- As-doped diamond (Fd-3m) with [As] = 5.5×10²¹ cm⁻³ (3.12 at.% on C sites), neutral dopants in a periodic supercell, undoped r2SCAN lattice parameters, without SOC: r²SCAN (remark: not checked against measurements) band velocity relative to the undoped band's (corrected for the array's band folding, at the Fermi surface) 0.95, spectral weight kept by the unfolded band (at the Fermi surface) 92 %, share of the band on As (at the Fermi surface) 14 %, share of the band on the replaced atom before doping (at the Fermi surface) 3.1 %
- In2O3 (Ia-3) with B on 3.12% of the In sites (9.5×10²⁰ cm⁻³), periodic array of neutral dopants, site beside 6 O, at the undoped r2SCAN lattice, site symmetry 1, no spin-orbit coupling: TASK on r²SCAN geometries (remark: not checked against measurements; another form is close in energy, and other methods may prefer it) band velocity relative to the undoped band's (corrected for the array's band folding, conduction band, at the level that one electron per dopant would reach) 0.97, spectral weight kept by the unfolded band (conduction band, at the level that one electron per dopant would reach) 92 %, share of the band on B (conduction band, at the level that one electron per dopant would reach) 0.3 %, share of the band on the replaced atom before doping (conduction band, at the level that one electron per dopant would reach) 1.7 %
- GaAlAs2 (P-4m2) with C on 12.5% of the Al sites (1.4×10²¹ cm⁻³), ordered alloy, periodic array of neutral dopants, at the undoped r2SCAN lattice, no spin-orbit coupling: r²SCAN (remark: not checked against measurements) band velocity relative to the undoped band's (corrected for the array's band folding, conduction band, at the level that one electron per dopant would reach) 0.88, spectral weight kept by the unfolded band (conduction band, at the level that one electron per dopant would reach) 67 %, share of the band on C (conduction band, at the level that one electron per dopant would reach) 8.3 %, share of the band on the replaced atom before doping (conduction band, at the level that one electron per dopant would reach) 1.3 %
- GaP (F-43m) at 6.25% Be occupancy of the Ga site (1.5×10²¹ Be atoms per cm³), neutral dopants in a periodic supercell, undoped r2SCAN lattice parameters, without SOC: r²SCAN (remark: not checked against measurements) band velocity relative to the undoped band's (corrected for the array's band folding, at the Fermi surface) 0.98, spectral weight kept by the unfolded band (at the Fermi surface) 98 %, share of the band on Be (at the Fermi surface) 1.5 %, share of the band on the replaced atom before doping (at the Fermi surface) 1.8 %
- magnesium-doped GaSb (F-43m) with a dopant concentration of 2.7×10²⁰ atoms/cm³ (1.56% of the gallium replaced), without spin-orbit coupling, r2SCAN+rVV10 cell size and shape kept as before doping, periodically spaced neutral dopants: r²SCAN (remark: not checked against measurements) band velocity relative to the undoped band's (corrected for the array's band folding, at the Fermi surface) 0.97, spectral weight kept by the unfolded band (at the Fermi surface) 97 %, share of the band on Mg (at the Fermi surface) 0.3 %, share of the band on the replaced atom before doping (at the Fermi surface) 0.4 %
- sulfur-doped BAs (F-43m) with a dopant concentration of 5.7×10²⁰ atoms/cm³ (1.56% of the arsenic replaced), neutral dopants in a periodic supercell, undoped r2SCAN lattice parameters, without SOC: r²SCAN (remark: not checked against measurements) band velocity relative to the undoped band's (corrected for the array's band folding, at the Fermi surface) 0.95, spectral weight kept by the unfolded band (at the Fermi surface) 84 %, share of the band on S (at the Fermi surface) 5.7 %, share of the band on the replaced atom before doping (at the Fermi surface) 0.9 %
- S_N-doped cubic BN (F-43m) at 6.25% N-site occupancy (5.3×10^21 cm^-3), neutral dopants in a periodic supercell, undoped r2SCAN lattice parameters, without SOC: TASK on r²SCAN geometries (remark: not checked against measurements) band velocity relative to the undoped band's (corrected for the array's band folding, at the Fermi surface) 0.94, spectral weight kept by the unfolded band (at the Fermi surface) 91 %, share of the band on S (at the Fermi surface) 14 %, share of the band on the replaced atom before doping (at the Fermi surface) 2.1 %
- HfS2 (P-3m1) with N on 1.04% of the S sites (3.1×10²⁰ cm⁻³), bulk layered crystal, periodic array of neutral dopants, at the undoped r2SCAN+rVV10 lattice, no spin-orbit coupling: r²SCAN on r²SCAN+rVV10 geometries (remark: not checked against measurements) band velocity relative to the undoped band's (corrected for the array's band folding, at the Fermi surface) 0.98, spectral weight kept by the unfolded band (at the Fermi surface) 93 %, share of the band on N (at the Fermi surface) 0.1 %, share of the band on the replaced atom before doping (at the Fermi surface) 1.0 %
- zinc-doped AlAs (F-43m) with a dopant concentration of 3.4×10²⁰ atoms/cm³ (1.56% of the aluminum replaced), neutral dopants in a periodic supercell, undoped r2SCAN lattice parameters, without SOC: TASK on r²SCAN geometries (remark: not checked against measurements) band velocity relative to the undoped band's (corrected for the array's band folding, at the Fermi surface) 0.91, spectral weight kept by the unfolded band (at the Fermi surface) 79 %, share of the band on Zn (at the Fermi surface) 3.7 %, share of the band on the replaced atom before doping (at the Fermi surface) 0.2 %
- V-doped 3C-SiC (F-43m) with 3.12% of the Si sites substituted (1.5×10²¹ cm⁻³), neutral dopant in a -42m configuration, repeated periodically, cell clamped at the dopant-free r2SCAN lattice, SO coupling ignored: r²SCAN (remark: not checked against measurements; another form is close in energy, and other methods may prefer it) band velocity relative to the undoped band's (corrected for the array's band folding, conduction band, at the level that one electron per dopant would reach) 0.83, spectral weight kept by the unfolded band (conduction band, at the level that one electron per dopant would reach) 76 %, share of the band on V (conduction band, at the level that one electron per dopant would reach) 26 %, share of the band on the replaced atom before doping (conduction band, at the level that one electron per dopant would reach) 2.3 %
- CdSe:Br (wurtzite, P63mc) with Br_Se on 6.25% of the Se sublattice, 1.1×10²¹ cm⁻³, without spin-orbit coupling, r2SCAN+rVV10 cell size and shape kept as before doping, periodically spaced neutral dopants: LAK on r²SCAN geometries (remark: not checked against measurements) band velocity relative to the undoped band's (corrected for the array's band folding, at the Fermi surface) 0.98, spectral weight kept by the unfolded band (at the Fermi surface) 94 %, share of the band on Br (at the Fermi surface) 4.0 %, share of the band on the replaced atom before doping (at the Fermi surface) 3.3 %
- BP (F-43m) with Be on 6.25% of the B sites (2.7×10²¹ cm⁻³), periodic array of neutral dopants, at the undoped r2SCAN lattice, no spin-orbit coupling: HSE06 on r²SCAN geometries (remark: not checked against measurements) band velocity relative to the undoped band's (corrected for the array's band folding, at the Fermi surface) 1, spectral weight kept by the unfolded band (at the Fermi surface) 81 %, share of the band on Be (at the Fermi surface) 6.1 %, share of the band on the replaced atom before doping (at the Fermi surface) 2.7 %
- Zn<sub>2</sub>SnO<sub>4</sub> (P<sub>4122</sub>) doped with 3.1×10^21 cm^-3 Mo on Sn sites (25% substitution), neutral dopants in a periodic supercell, undoped r2SCAN lattice parameters, without SOC: TASK on r²SCAN geometries (remark: not checked against measurements) band velocity relative to the undoped band's (corrected for the array's band folding, conduction band, at the level that one electron per dopant would reach) 0.87, spectral weight kept by the unfolded band (conduction band, at the level that one electron per dopant would reach) 69 %, share of the band on Mo (conduction band, at the level that one electron per dopant would reach) 16 %, share of the band on the replaced atom before doping (conduction band, at the level that one electron per dopant would reach) 6.4 %
- AlP (F-43m) with Se on 3.12% of the P sites (7.6×10²⁰ cm⁻³), periodic array of neutral dopants, at the undoped r2SCAN lattice, no spin-orbit coupling: TASK on r²SCAN geometries (remark: not checked against measurements) band velocity relative to the undoped band's (corrected for the array's band folding, at the Fermi surface) 1.02, spectral weight kept by the unfolded band (at the Fermi surface) 89 %, share of the band on Se (at the Fermi surface) 2.8 %, share of the band on the replaced atom before doping (at the Fermi surface) 1.6 %
- Pb-doped 3C-SiC (F-43m) with 6.25% of the C sites substituted (3.0×10²¹ cm⁻³), neutral dopants in a periodic supercell, undoped r2SCAN lattice parameters, without SOC: r²SCAN (remark: not checked against measurements; the doped cell is a semimetal) band velocity relative to the undoped band's (corrected for the array's band folding, conduction band, at the level that one electron per dopant would reach) 1.03, spectral weight kept by the unfolded band (conduction band, at the level that one electron per dopant would reach) 71 %, share of the band on Pb (conduction band, at the level that one electron per dopant would reach) 9.8 %, share of the band on the replaced atom before doping (conduction band, at the level that one electron per dopant would reach) 1.5 %
- SnO2 (P42/mnm) with Se on 3.12% of the O sites (1.7×10²¹ cm⁻³), periodic array of neutral dopants, at the undoped r2SCAN lattice, site symmetry m, no spin-orbit coupling: r²SCAN (remark: not checked against measurements; another form is close in energy, and other methods may prefer it) band velocity relative to the undoped band's (corrected for the array's band folding, conduction band, at the level that one electron per dopant would reach) 0.97, spectral weight kept by the unfolded band (conduction band, at the level that one electron per dopant would reach) 93 %, share of the band on Se (conduction band, at the level that one electron per dopant would reach) 2.6 %, share of the band on the replaced atom before doping (conduction band, at the level that one electron per dopant would reach) 1.5 %
- anatase TiO<sub>2</sub> (I41/amd) with Hf/(Hf+Ti) = 3.12% (9.1×10²⁰ cm⁻³), neutral dopants in a periodic supercell, undoped r2SCAN lattice parameters, without SOC: TASK on r²SCAN geometries (remark: not checked against measurements) band velocity relative to the undoped band's (corrected for the array's band folding, conduction band, at the level that one electron per dopant would reach) 1, spectral weight kept by the unfolded band (conduction band, at the level that one electron per dopant would reach) 95 %, share of the band on Hf (conduction band, at the level that one electron per dopant would reach) 0.3 %, share of the band on the replaced atom before doping (conduction band, at the level that one electron per dopant would reach) 3.0 %
- β-Ga2O3 (C2/m) with Ce on 1.67% of the Ga sites (6.3×10²⁰ cm⁻³), periodic array of neutral dopants, site beside 6 O, at the undoped r2SCAN lattice, no spin-orbit coupling: r²SCAN (remark: not checked against measurements; dopant states pin the Fermi level, so the carrier count is an estimate) band velocity relative to the undoped band's (corrected for the array's band folding, conduction band, at the level that 0.5 electrons per dopant would reach) 0.98, spectral weight kept by the unfolded band (conduction band, at the level that 0.5 electrons per dopant would reach) 95 %, share of the band on Ce (conduction band, at the level that 0.5 electrons per dopant would reach) 1.1 %, share of the band on the replaced atom before doping (conduction band, at the level that 0.5 electrons per dopant would reach) 0.9 %
- BAs (F-43m) at 3.12% Si occupancy of the B site (1.1×10²¹ Si atoms per cm³), neutral dopants in a periodic supercell, undoped r2SCAN lattice parameters, without SOC: r²SCAN (remark: not checked against measurements) band velocity relative to the undoped band's (corrected for the array's band folding, at the Fermi surface) 0.98, spectral weight kept by the unfolded band (at the Fermi surface) 96 %, share of the band on Si (at the Fermi surface) 4.7 %, share of the band on the replaced atom before doping (at the Fermi surface) 1.4 %
- rutile GeO<sub>2</sub>:Nb (P42/mnm) with Nb_Ge on 2.08% of Ge sites, 7.5×10²⁰ cm⁻³, neutral dopants in a periodic supercell, undoped r2SCAN lattice parameters, without SOC: LAK on r²SCAN geometries (remark: not checked against measurements) band velocity relative to the undoped band's (corrected for the array's band folding, conduction band, at the level that one electron per dopant would reach) 0.98, spectral weight kept by the unfolded band (conduction band, at the level that one electron per dopant would reach) 97 %, share of the band on Nb (conduction band, at the level that one electron per dopant would reach) 0.2 %, share of the band on the replaced atom before doping (conduction band, at the level that one electron per dopant would reach) 1.2 %
- magnesium-doped AlP (F-43m) with a dopant concentration of 7.6×10²⁰ atoms/cm³ (3.12% of the aluminum replaced), neutral dopants in a periodic supercell, undoped r2SCAN lattice parameters, without SOC: TASK on r²SCAN geometries (remark: not checked against measurements) band velocity relative to the undoped band's (corrected for the array's band folding, at the Fermi surface) 0.92, spectral weight kept by the unfolded band (at the Fermi surface) 79 %, share of the band on Mg (at the Fermi surface) 1.1 %, share of the band on the replaced atom before doping (at the Fermi surface) 0.5 %